First-principles data

crystal; symmetry; theory; remark; result; observed
Cd2Ru2O7; Fd-3m; DFT-r2SCAN; -; "rms displacement along one axis at 298 K (Cd) 0.089 Å; rms displacement along one axis at 298 K (Ru) 0.054 Å; rms displacement along one axis at 298 K (O) 0.086 Å"; -
Ca2Pd(PO4)2; C2/m; DFT-r2SCAN; -; "electronic permittivity 3.13; ionic permittivity 10.4; refractive index 1.77; birefringence 0.171; reflectance below the gap 0.077; electronic polarisability 16.9 Å³ per formula unit"; -
GaCrSe3; Pnma; DFT-r2SCAN; -; "rms displacement along one axis at 0 K (Ga) 0.044 Å; rms displacement along one axis at 0 K (Cr) 0.043 Å; rms displacement along one axis at 0 K (Se) 0.042 Å"; -
SiO2 (silicon dioxide); Cc; DFT-r2SCAN; -; "highest phonon frequency 1277 cm-1; highest longitudinal phonon frequency at gamma 1277 cm-1; mean phonon frequency 565 cm-1; Debye temperature of the mean phonon frequency 1083 K; widest phonon gap 234 cm-1; zero point energy 105.0 meV/atom"; SiO2 (alpha-quartz, P3121): Debye temperature 572 K (single crystal, 298 K, from elastic constants)
CaLaMgAl2Si3O12(OH); P21/m; DFT-r2SCAN; -; mean on site force constant (O) 319 N/m; -
Mg2CdZnSe4; I-42m; r2SCAN and r2SCAN+rVV10; signs depend on the cell's orientation; "ions' part of the Pockels coefficient (r63) 0.29 pm/V; ions' part of the Pockels coefficient (r41) 0.08 pm/V"; -
BaFeSn2F8; P-1; r2SCAN+U and HSE06; -; "strongest infrared line 325 cm-1; strongest infrared line's intensity 514 km/mol; total infrared intensity 3872 km/mol; highest polar longitudinal frequency 529 cm-1"; -
Ca2(PO4)Cl; Pbcm; DFT-r2SCAN; -; "rms displacement along one axis at 298 K (Ca) 0.086 Å; rms displacement along one axis at 298 K (P) 0.068 Å; rms displacement along one axis at 298 K (O) 0.091 Å; rms displacement along one axis at 298 K (Cl) 0.120 Å"; -